First-principles data

In2SeS (space group No. 160) by DFT-LDA (remark: doubtful: it includes the strain energy of another functional's geometry) => excess enthalpy over a mechanical mixture of R3m InSe and R3m InS 6.467 meV/atom